Within r2SCAN+rVV10, A15 CoV3 is found to have a magnetization M of 0.00 μB per atom.